Simulation summary

## MgZnO2 [P3m1], +1.5% uniaxial strain along [11-20]
r2SCAN results
mean transverse strain: -0.571 %

## MgNi2Sb [Fm-3m]
r2SCAN results
bulk modulus: 129 GPa

## Cs2MnF5 [P4/mmm]
r2SCANh results
remark: not the ground state
largest spin moment on one atom: 3.756 μB

## MoNbRu$_{4}$Co$_{2}$ [Pmm2]
SevenNet-0 (machine-learned potential) results
volume: 14 Å³ per atom